Simulation summary

Crystal  Space group  Case  Theory  Remark  Formation energy [eV]
Cd6ZnS2Se5  R3m, no. 160  neutral Cd vacancy defect (site 5 of 6), 42-atom simulation cell, with respect to the elemental phases  r2SCAN+D4  doubtful: it includes the strain energy of another functional's geometry  4.38
TiMn12  C2/m, no. 12  neutral Mn vacancy defect (12-fold site), supercell of 26 atoms, under titanium-rich conditions  r2SCAN meta-GGA  -  1.83
La5Ir2Sn  Fmmm, no. 69  neutral Sn self-interstitial, 32-atom simulation cell, with respect to the elemental phases  r2SCAN meta-GGA  -  -0.16
Rb2NaMnH6  P-3m1  neutral Rb vacancy, 60-atom cell, from the pure elements  PET-OMat-S+D3(BJ) (machine-learned potential)  -  1.22
Y2Pd3CuGa4  P-4m2, no. 115  neutral Pd vacancy defect (4-fold site), 30-atom simulation cell, with respect to the elemental phases  PET-MAD-S 1.6 (machine-learned potential)  doubtful: it relaxed to a cell whose proportions differ from the given one's by over 8%  1.07
La6YAl  P4/mmm  neutral Al vacancy, 32-atom cell, from the pure elements  r2SCAN meta-GGA  -  2.34
Sr2MnWO6  P2_1/c, no. 14  neutral O vacancy defect (site 1 of 3), 40-atom simulation cell, with respect to the elemental phases  HSE06 hybrid DFT  not the ground state; doubtful: it includes the strain energy of another functional's geometry  6.05
ScZn2  P6/mmm, no. 191  neutral Sc vacancy defect, supercell of 36 atoms, under scandium-rich conditions  r2SCAN meta-GGA  -  2.80
PtAu7  Fm-3m, no. 225  neutral Pt vacancy defect, supercell of 32 atoms, under gold-rich conditions  PET-OMAD-S (machine-learned potential)  -  0.91
Pt4S3Se4Te  Cm, no. 8  neutral Se on the S site (site 1 of 3), 24-atom simulation cell, with respect to the elemental phases  rVV10  doubtful: it relaxed to a cell whose proportions differ from the given one's by over 8%  0.10
YPdSn  P31m  neutral Sn-on-Pd antisite (next to 3 Sn and 6 Y), 27-atom cell, from the pure elements  optB88-vdW  doubtful: it includes the strain energy of another functional's geometry  1.76
SrCaGa4O8  Imm2  neutral F interstitial, 28-atom cell, from the pure elements  HSE06 hybrid DFT  -  -0.90
Sr8AuP5  I-4, no. 82  neutral P vacancy defect (site 1 of 2), 28-atom simulation cell, with respect to the elemental phases  MS1  doubtful: it includes the strain energy of another functional's geometry  3.12
Ca6RuO8  I4/mmm, no. 139  neutral H in an interstitial position, 30-atom simulation cell, with respect to the elemental phases  BEEF-vdW  doubtful: it includes the strain energy of another functional's geometry  0.39
Nb2Zn3Ga  R-3m, no. 166  neutral Zn vacancy defect, 24-atom simulation cell, with respect to the elemental phases  HSE06 hybrid DFT  doubtful: it includes the strain energy of another functional's geometry  1.82
InGaAl3As5  Cm  neutral As vacancy (site 4 of 5), 30-atom cell, from the pure elements  r2SCAN+rVV10  doubtful: it includes the strain energy of another functional's geometry  4.03
La6In2C  Fm-3m, no. 225  neutral In on the La site, 36-atom simulation cell, with respect to the elemental phases  r2SCAN+SOC  doubtful: it includes the strain energy of another functional's geometry  0.10
In3Ga2Al2As7  P1, no. 1  neutral Ga vacancy defect (site 1 of 2), 28-atom simulation cell, with respect to the elemental phases  HSE06 hybrid DFT  doubtful: it includes the strain energy of another functional's geometry  4.45
Au8Al  C2/m  neutral C interstitial, 27-atom cell, Au-rich  PET-MAD-S 1.6 (machine-learned potential)  -  3.63
MgCd2Zn3O6  Pm, no. 6  neutral Zn on the Cd site (site 1 of 2), 24-atom simulation cell, with respect to the elemental phases  DFT (PBEsol)  -  -1.01
CsKSe5  Cm, no. 8  neutral Se vacancy defect (site 2 of 3), 28-atom simulation cell, with respect to the elemental phases  DFT (PBEsol)  -  0.72
MgPbSe2  P-1, no. 2  neutral Se vacancy defect (next to 2 Mg and 4 Pb), 32-atom simulation cell, with respect to the elemental phases  DFT (PBEsol)  -  2.43
Ba3MgFe2O9  P-3m1  neutral O vacancy (next to 2 Fe), 30-atom cell, from the pure elements  DFT (PBEsol)  -  1.37
Cr8Co  I4/mmm, no. 139  neutral N in an interstitial position, supercell of 27 atoms, under cobalt-rich conditions  DFT (PBEsol)  -  -1.02
Sr2AgZn4Ga3  P-4m2, no. 115  neutral Zn self-interstitial, 30-atom simulation cell, with respect to the elemental phases  GAM  doubtful: it includes the strain energy of another functional's geometry  2.21
Ga2Al5As7  R3m, no. 160  neutral As vacancy defect (site 2 of 7), 42-atom simulation cell, with respect to the elemental phases  r2SCAN meta-GGA  -  3.78
Pb4Cd3SnSe8  Pm, no. 6  neutral Sn on the Pb site (site 1 of 4), 32-atom simulation cell, with respect to the elemental phases  r2SCAN meta-GGA  -  0.56
α-Hf  -  neutral Hf self-interstitial, 36-atom simulation cell, with respect to the elemental phases  r2SCAN meta-GGA  doubtful: two programs disagree under PBEsol  4.91
RuCoGa2  Fm-3m, no. 225  neutral Ga vacancy defect, 32-atom simulation cell, with respect to the elemental phases  SevenNet-0 (machine-learned potential)  -  2.42
CoNi3Cu4  Cmm2  neutral Cu vacancy (site 3 of 3), 32-atom cell, from the pure elements  BEEF-vdW  doubtful: it includes the strain energy of another functional's geometry  1.16
Sn2Pt2S7Te  Cm, no. 8  neutral Sn on the Pt site, 24-atom simulation cell, with respect to the elemental phases  DFT-LDA  doubtful: it includes the strain energy of another functional's geometry  0.01
Ca3Mg4  P6_3/m, no. 176  neutral Ca vacancy defect, supercell of 28 atoms, under magnesium-rich conditions  DFT (PBEsol)  -  0.80